Calculated properties

When a nanosheet of YCl$_3$ in C2/m (2 monolayers) is calculated with DFT (LDA), the electron affinity χ is 3.80 eV.